zincblende GeSi; HSEsol; net magnetic moment μ: 0.0 μ_B/atom
cubic Sc2Rh6B (Fm-3m); r2SCAN meta-GGA; r2SCAN λ⟨ω²⟩ with spin-orbit correction where applied: 155 meV²; logarithmic average phonon frequency ω_log in r2SCAN, including any spin-orbit correction: 19.5 meV
rhombohedral ZnGa4P4S (R3m), temperature: 300, grain: 20; Boltzmann equation in PET-MAD, on a structure that the potential relaxed and DFT didn't; mean phonon thermal conductivity κ_ph at 300 K and 20 nm grain size from the Boltzmann transport equation with a machine-learned interatomic potential: 4.61 W m⁻¹ K⁻¹
CaCu2SnGeTe4 (Cm); r2SCAN meta-GGA; high-frequency dielectric constant: 18.24